Q: What does LAK give for CaMgBiI (R-3m) (remark: doubtful: it includes the strain energy of another functional's geometry)?
A: The formation energy per atom is -1.0 eV/atom.

Task: estimate the SevenNet-l3i5 (machine-learned potential) result for AlGa2PSb2 (I-4m2).
Answer: formation energy per atom -0.2 eV/atom

Q: What does OFR2 give for Ti3Si (Pm-3n, cubic)?
A: The formation energy per atom is -0.4 eV/atom.

Task: estimate the GGA-PBEsol result for LaYSe4 (C2/m, monoclinic).
Answer: formation energy per atom -1.6 eV/atom